DFT results

| Formula | Space group | Method | Result |
|---|---|---|---|
| MgCaSrP2 | No. 36 | r²SCAN+rVV10 and r²SCAN | elastic constant (C11) 121 GPa; elastic constant (C12) 37.7 GPa; elastic constant (C13) 28.8 GPa; elastic constant (C22) 96.9 GPa; elastic constant (C23) 35.3 GPa; elastic constant (C33) 55.9 GPa |
| Al2CaSiN4 | No. 31 | r2SCAN | elastic constant (C44) 72.0 GPa; elastic constant (C55) 118 GPa; elastic constant (C66) 109 GPa |